Computed values

Na2CuSbS4 in I-42m, tetragonal by PET-OMAD-S (machine-learned potential) → G_H 6.22 GPa, Young's modulus (Voigt–Reuss–Hill average) 17.71 GPa, second-order elastic constant C11 44.43 GPa, second-order elastic constant C12 36.37 GPa, second-order elastic constant C13 30.59 GPa, second-order elastic constant C33 70.32 GPa
AuCu2Al in Pmmm, orthorhombic by PET-MAD-S 1.6 (machine-learned potential) → G_H 29.06 GPa, Young's modulus (Voigt–Reuss–Hill average) 80.94 GPa, ν_H 0.393, isotropic aggregate V_P 3.934 km/s, polycrystalline transverse sound velocity 1.655 km/s, Debye characteristic temperature from elastic data 232.7 K
CsLiTe in P-6m2 by PBEsol → G_H 11.35 GPa, Young's modulus (Voigt–Reuss–Hill average) 28.15 GPa, second-order elastic constant C11 36.94 GPa, second-order elastic constant C12 13.12 GPa, second-order elastic constant C13 8.02 GPa
SrLaAuIn in F-43m by PET-MAD-S 1.6 (machine-learned potential) → G_H 18.61 GPa, Young's modulus (Voigt–Reuss–Hill average) 49.72 GPa, second-order elastic constant C11 67.50 GPa, second-order elastic constant C12 41.90 GPa, second-order elastic constant C44 23.92 GPa, ν_H 0.336
Zr3RhIn3Ge2 in P-62m, hexagonal by PET-MAD-S 1.6 (machine-learned potential) (remark: doubtful: the cell is unstable against strain in DFT) → G_H 36.32 GPa, Young's modulus (Voigt–Reuss–Hill average) 98.32 GPa, second-order elastic constant C11 143.6 GPa, second-order elastic constant C12 95.65 GPa, second-order elastic constant C13 91.91 GPa, second-order elastic constant C33 161.3 GPa
CsTiO6I in P312 by MACE-MPA-0+D3(BJ) (machine-learned potential) → G_H 17.85 GPa, Young's modulus (Voigt–Reuss–Hill average) 47.66 GPa, second-order elastic constant C11 123.2 GPa, second-order elastic constant C12 65.77 GPa, second-order elastic constant C13 15.19 GPa, second-order elastic constant C33 54.69 GPa
CsK2BiF6 in R3 by PET-MAD-S 1.6 (machine-learned potential) → G_H 7.91 GPa, Young's modulus (Voigt–Reuss–Hill average) 21.55 GPa, second-order elastic constant C11 48.39 GPa, second-order elastic constant C12 30.99 GPa, second-order elastic constant C13 17.76 GPa, second-order elastic constant C33 25.89 GPa
WMnCrAl in F-43m, cubic by HSE06 (remark: doubtful) → G_H 58.77 GPa, Young's modulus (Voigt–Reuss–Hill average) 152.5 GPa, second-order elastic constant C11 157.4 GPa, second-order elastic constant C12 109.5 GPa, second-order elastic constant C44 105.6 GPa, ν_H 0.297
CsLi2Bi in Pmmn, orthorhombic by PET-MAD-S 1.6 (machine-learned potential) → G_H 10.19 GPa, Young's modulus (Voigt–Reuss–Hill average) 24.88 GPa, max. Γ phonon freq. (computed cell) 381.9 cm⁻¹, ν_H 0.221, isotropic aggregate V_P 2.553 km/s, polycrystalline transverse sound velocity 1.528 km/s
Nb3Al2 in P4/mbm, tetragonal by MACE-MPA-0 (machine-learned potential) → G_H 88.91 GPa, Young's modulus (Voigt–Reuss–Hill average) 232.4 GPa, second-order elastic constant C11 312.9 GPa, second-order elastic constant C12 152.5 GPa, second-order elastic constant C13 159.1 GPa, second-order elastic constant C33 249.0 GPa
ordered PtI0.5Br1.5 in P1, triclinic by PET-OMat-S (machine-learned potential) → G_H 2.59 GPa, Young's modulus (Voigt–Reuss–Hill average) 6.22 GPa, max. Γ phonon freq. (computed cell) 229.1 cm⁻¹, ΔH_mix relative to PtI2 (P21/c) and PtBr2 (P21/c) 2.823 meV per atom, ν_H 0.204, isotropic aggregate V_P 1.084 km/s
TiV5 in C2/m by MACE-MPA-0 (machine-learned potential) → G_H 33.85 GPa, Young's modulus (Voigt–Reuss–Hill average) 93.80 GPa, ν_H 0.386, isotropic aggregate V_P 5.499 km/s, polycrystalline transverse sound velocity 2.374 km/s, Debye characteristic temperature from elastic data 331.8 K
Y4Se5S in P-1 by PET-OMat-S (machine-learned potential) → G_H 27.72 GPa, Young's modulus (Voigt–Reuss–Hill average) 68.85 GPa, max. Γ phonon freq. (computed cell) 253.5 cm⁻¹, ΔH_mix relative to Y2Se3 (C2/c) and Y2S3 (C2/c) 10.16 meV per atom, ν_H 0.242, isotropic aggregate V_P 4.217 km/s
ordered Cd0.25Hg0.25Zn0.5Se0.75Te0.25 in P1, triclinic by PBE0 → G_H 21.31 GPa, Young's modulus (Voigt–Reuss–Hill average) 56.39 GPa, max. Γ phonon freq. (computed cell) 206.7 cm⁻¹, ΔH_mix relative to Cd2Zn2Se3Te (C2) and Hg2Zn2Se3Te (C2) 0.220 meV per atom, ν_H 0.323, isotropic aggregate V_P 3.643 km/s
TiNbRu2 in Fm-3m, cubic by PET-OMAD-S (machine-learned potential) → G_H 71.28 GPa, Young's modulus (Voigt–Reuss–Hill average) 193.4 GPa, second-order elastic constant C11 305.7 GPa, second-order elastic constant C12 184.1 GPa, second-order elastic constant C44 79.30 GPa, ν_H 0.356
cristobalite-type boron orthophosphate, pressurized to 4 GPa by PBEsol → G_H 62.09 GPa, Young's modulus (Voigt–Reuss–Hill average) 143.8 GPa, second-order elastic constant C11 155.5 GPa, second-order elastic constant C12 -26.87 GPa, second-order elastic constant C13 61.72 GPa